Compound  Theory  Remark  Thermodynamic threshold energy at 0 K [eV]
Ru(OH)(g) + e⁻ → Ru(g) + OH⁻(g)  ωB97M-V//ωB97X-D3(BJ)  not checked against measurements; an atom's spin-orbit lowering may be too small  1.75
dissociative attachment process e + IrHCl2 → H + IrCl2⁻ in the gas phase  ωB97M-V//ωB97X-D3(BJ)  not checked against measurements  -0.43